{"formula": "InGaZnO4 (amorphous)", "case": "Zn atom (bonded to 4 O at 1.86 to 2.11 Å), defect-free, quenched sample 7", "xc": "r2SCAN with semicore states", "remark": "such values missed their lab check; a learned potential made the glass", "C_Q (e²qQ/h) of ⁶⁷Zn [MHz]": -29.6}